Simulation summary

[r2SCAN+rVV10] Si(110), with one H on each top Si atom, reaction Si-H* + GeH4 → Si-GeH3* + H2, 1.25 nm² cell (remark: this method missed its lab check on barriers): activation energy from the adsorbed state = 2.42 eV, ΔE‡ relative to the separated reactants = 2.27 eV
[rev-vdW-DF2//r2SCAN+rVV10] α-cristobalite SiO2(101) surface with 4.9 Cl atoms per nm², reaction HfCl4 → HfCl3* + Cl* (opening one of the surface's Si-O bonds), 1.63 nm² of surface per supercell (remark: r2SCAN+rVV10 missed its lab check on barriers): activation energy from the adsorbed state = 2.44 eV, ΔE‡ relative to the separated reactants = 2.16 eV
[rev-vdW-DF2//r2SCAN+rVV10] Cu (110), bare, reaction BuSH → SBu* + H* (by S-H scission; BuSH = butanethiol), 1.08 nm² of surface per supercell (remark: r2SCAN+rVV10 missed its lab check on barriers): activation energy from the adsorbed state = 0.30 eV, ΔE‡ relative to the separated reactants = -0.76 eV
[HSE06-D3(BJ)//r2SCAN+rVV10] otherwise Cl-covered Si(001)-(2×1) with SB steps (rebonded), reaction Br* + H* → HBr(g) (recombinative desorption) at two neighbouring rebonded atoms at a step's foot (Si-Br and Ge-H), slab model with a 4.73 nm² lateral cell (remark: r2SCAN+rVV10 missed its lab check on barriers; the saddle may be that of another motion): activation energy = 2.32 eV, ΔE‡_rev (adsorbed products) = 0.06 eV, Ea,overall incl. desorption (largest energy increase from any state to a later one) = 2.94 eV
[HSE06-D3(BJ)//r2SCAN+rVV10] amorphous Si3N4 with 4.3 NH2 and 4.3 NH per nm², etch step (*N)3Si(NH2) + HF(g) + HF(g) → (*N)2SiF(NH2) + *NH + HF(g) (HF breaking the Si-N back bond, with a second HF as the proton's relay), at a site where one Si atom starts bonded to N at 1.73, N at 1.73, N at 1.79, N at 1.79 Å, 1.16 nm² cell (remark: r2SCAN+rVV10 missed its lab check on barriers; a higher saddle may lie on the way; its edge-sharing tetrahedra may be unusually reactive; one patch of a glass that a learned potential made; one site of one small amorphous model; the saddle may be that of another motion; the surface is metastable, as it has a lower form): activation barrier relative to the adsorbed state = 0.81 eV, saddle-point energy relative to the separated reactants = -0.86 eV, barrier for the reverse step, starting from the adsorbed products = 1.77 eV, Ea,overall (largest rise from any state to a later one, incl. desorption) = 0.83 eV
[r2SCAN+rVV10] fluorine-terminated (110) face of rutile TiO2 with 5.2 bridging and 5.2 singly coordinated F per nm², etch step *TiF2 + HCl(g) → *TiF2-Cl + H (on 1 O) (HCl splitting its H-Cl bond), Ti–O = 1.86/1.90/1.90/2.02 Å and Ti–F = 1.97/1.97 Å for one Ti of the site before the step, 1.15 nm² supercell (remark: not checked against measurements; a lower path may exist; a surface atom is also pulled from its site; sensitive to the slab's thickness; the surface is metastable, as it has a lower form): activation barrier relative to the adsorbed state = 1.35 eV, saddle-point energy relative to the separated reactants = 1.13 eV, transition-state energy relative to the final state, ETS − EFS = 0.38 eV, overall activation energy, taken as the largest climb from any state to a later one = 1.35 eV
[rev-vdW-DF2//r2SCAN+rVV10] unpassivated clean AlN(10-10) surface, reaction SiH4(g) → SiH3* + H* (dissociative adsorption; SiH3 goes to the Al atom and H to the N atom) at two top atoms that surface each other across a trough (bare Al and bare N), slab model with a 1.23 nm² lateral cell (remark: r2SCAN+rVV10 missed its lab check on barriers): activation barrier relative to the adsorbed state = 0.51 eV, ΔETS with reactants at infinite separation as reference = 0.04 eV, reverse barrier height Eb,rev = 1.50 eV
[PBE0-D3(BJ) on r2SCAN+rVV10 geometries] hydrogen-free silicon oxycarbide glass with 9 atomic percent carbon (simulated as Si42C10O64), reaction Si-C + NH3 → Si-NH2 + H-C of one molecule with one Si-C bond, typical-bond average, N = 3 (remark: barely checked against measurements; the glass is a bond-switching model; probably about 0.2 eV too low, to judge by coupled cluster on molecules; includes the molecule's move from another atom, where it may react more easily): activation energy Ea from the lowest-energy pre-reaction state at the bond = 2.57 eV